| compound | symmetry | method | result |
|---|---|---|---|
| HfNbAl6 | P4/mmm, tetragonal | DFT-r2SCAN | reflectivity for light of wavelength 450 nm 54 %; reflectivity for light of wavelength 550 nm 51 %; reflectivity for light of wavelength 633 nm 50 %; reflectivity for light of wavelength 650 nm 51 % |
| YPdPtIn | P-3m1 | DFT-r2SCAN | mean Bader charge on yttrium atoms 1.80 e; mean Bader charge on palladium atoms -0.91 e; mean Bader charge on platinum atoms -1.36 e; mean Bader charge on indium atoms 0.46 e |
| La3InO3 | C2/m, monoclinic | DFT-r2SCAN | ħω_p 2.00 eV; vF,rms 4.63 ×10⁵ m/s; ρλ 71.1 ×10⁻¹⁶ Ω m²; lowest free-carrier plasma energy 0.35 eV; highest plasma frequency ωp in any direction 3.39 eV; figure of merit ρλ along the optimal transport axis 25.4 ×10⁻¹⁶ Ω m² |
| Zr2TaMo3 | R-3m, rhombohedral | DFT-r2SCAN | interband ε2 at 3 eV 20; interband ε2 at 5 eV 13 |
| Y2RhPt3Ga4 | P-4m2, tetragonal | DFT-r2SCAN | D(EF) 0.61 per eV per atom |
| CaY2Sc | R3m, rhombohedral | DFT-r2SCAN | unscreened Drude plasma energy 1.91 eV; lowest of the three principal unscreened plasma energies 1.86 eV; position of the lowest plasmon resonance 11.31 eV; quasi-static Q_LSPR (−ε1/ε2) at 633 nm 0.30; fraction of incident sunlight absorbed by an opaque specimen 43 %; luminous transmittance of a 10 nm thick film 32 % |
| Ca2Al2SnSi6O18(OH)2·2H2O | P2_1/c, monoclinic | DFT-r2SCAN | valence-band separation Ev1 − Ev2 0.00 eV |
| K5SbO4F2 | Amm2, orthorhombic | DFT-r2SCAN | valence-band separation Ev1 − Ev2 0.00 eV |
| La2Mg4IrAu | Amm2 | DFT-r2SCAN | ħω_p 2.83 eV; vF,rms 3.74 ×10⁵ m/s; ρλ 25.3 ×10⁻¹⁶ Ω m²; lowest free-carrier plasma energy 1.75 eV; highest plasma frequency ωp in any direction 3.93 eV; figure of merit ρλ along the optimal transport axis 14.0 ×10⁻¹⁶ Ω m² |
| AgMgP2O7 | C2, monoclinic | DFT-HSE06 | calculated smallest direct gap 2.26 eV |
| C10H8ClN3O2 | P-1, triclinic | r2SCAN+rVV10 | electron effective mass me* at 2° from c 7.1 mₑ; electron eff. mass (12° off the (100) normal) 32 mₑ |
| TiTa2Te4Se2 | P3m1, trigonal | r2SCAN+rVV10 | total magnetic moment per atom 0.0 Bohr magnetons per atom |
| BaMgS2 | P21/c | r2SCAN+rVV10 | effective electron mass at 13° to the [10−1] direction 0.60 mₑ; effective electron mass at 18° to the [101] direction 0.91 mₑ; electron effective mass along b 3.2 mₑ |
| PtAg6Au | P4/mmm, tetragonal | DFT-r2SCAN | reflectivity for light of wavelength 450 nm 55 %; reflectivity for light of wavelength 550 nm 66 %; reflectivity for light of wavelength 633 nm 75 %; reflectivity for light of wavelength 650 nm 77 % |
| La3Bi7 | Cmmm, orthorhombic | r2SCAN+rVV10 | volume 31 Å3/atom |
| Na2SrCoV2O8 | P2_1/c, monoclinic | r2SCAN+U | me* along c 2.0 mₑ; electron effective mass along b 2.6 mₑ |